## (101) surface of α-cristobalite SiO$_2$ with 4.9 Q³ silanols per nm², reaction O-Sn(NMe2)2(OH)* + H2O → O-Sn(NMe2)(OH)2* + HNMe2 (co-reactant's ligand exchange; following O-H* + Sn(NMe2)4 → O-Sn(NMe2)3* + HNMe2 and then O-Sn(NMe2)3* + H2O → O-Sn(NMe2)2(OH)* + HNMe2; the grafted Sn is bonded to one O of the surface), in-plane supercell area of 1.63 nm²
transition-state theory on rev-vdW-DF2//r²SCAN+rVV10 results
remark: r2SCAN+rVV10 missed its lab check on barriers; the products lie above the transition state
common logarithm of the reaction rate in s⁻¹ per open site under 1 Torr of reactant gas at 200 °C: 4.6
common logarithm of the reaction rate in s⁻¹ per open site under 1 Torr of reactant gas at 300 °C: 3.8
common logarithm of the reaction rate in s⁻¹ per open site under 1 Torr of reactant gas at 400 °C: 3.3
log_10 k(100 °C) for barrier crossing by the adsorbed reactant (k in s⁻¹): 8.0
log_10 k(200 °C) for barrier crossing by the adsorbed reactant (k in s⁻¹): 8.8
log_10 k(300 °C) for barrier crossing by the adsorbed reactant (k in s⁻¹): 9.3